bare Mo(110) versus bare amorphous Al2O3, initial uptake of MoCl5 after the inhibitor aniline (100 Pa; a full layer wherever it stays), precursor supplied at 10 Pa by transition-state theory on optB88-vdW//r²SCAN+rVV10 (no better than guessing on published processes) (remark: r2SCAN+rVV10 missed its lab check on sticking probabilities; first steps on ideal surfaces, not a film's selectivity; one patch of a glass that a learned potential made; the limits are for a further step that takes 1 s or no time; this approach missed its lab check on selectivity; uptake on bare Al2O3 may be too high) -> lower limit of log10 of the uptake rate on Mo(110) over that on bare Al2O3 (400 °C) -1.4, upper limit of log10 of the uptake rate on Mo(110) over that on bare Al2O3 (400 °C) 0.0